compound  system  method  remark  ¹¹⁵In quadrupolar coupling constant C_Q [MHz]  ηQ
amorphous indium-zinc oxide (5:1 In:Zn)  In atom (neighbours O at 2.10, 2.16, 2.17, 2.19 and 2.63 Å; H at 1.77 Å; nearest metal Zn at 3.24 Å; 1.77 Å from the defect) at interstitial H (charge -1; as H on metal; nearest metals In at 1.8 Å, Zn at 1.9 Å, In at 2.8 Å, Zn at 2.9 Å and In at 2.9 Å)  r2SCAN  such values missed their lab check, which had only other elements; a learned potential made the glass; usually not the lowest form at this charge  -270  0.68